DFT results

Compound; Symmetry; Functional; Remark; Result; experiment
MgFeIr; Imma, No. 74; the RPA on formation and cohesion (on r2SCAN's orbitals); -; "cohesive energy by the RPA 4.46 eV per atom; formation energy by the RPA -0.187 eV per atom"; -
CaAgF3; R3c, No. 161; AFQMC on cohesion (with the RPA's size correction); -; "cohesive energy by AFQMC 4.37 eV per atom; share of the cohesive energy that comes from correlation 26.5 %"; -
SbSe2; C2/m, No. 12; r²SCAN; -; net moment 0.00 μB per atom; -
CuV5O12; C2, No. 5; r2SCANh; -; "band gap by r2SCANh 0.74 eV; excess of the least direct gap over the band gap by r2SCANh 0.03 eV"; -
γ-In2Se3; -; GW (G₀W₀@HSE06); -; computed band gap 2.42 eV; band gap = 1.81 eV (γ)
(111)-oriented Cs2LiTlF6 surface; Fm-3m, No. 225; r²SCAN; perhaps lowered by a distortion; surface energy 0.56 J/m²; -
SiPN3; Pmn21, No. 31; r²SCAN; -; volume 11.1 Å³ per atom; -
YAu; Cmcm, No. 63; r²SCAN; -; "density 9.98 g/cm³; cohesive energy 4.73 eV/atom; states at Fermi level 0.715 per eV per atom"; -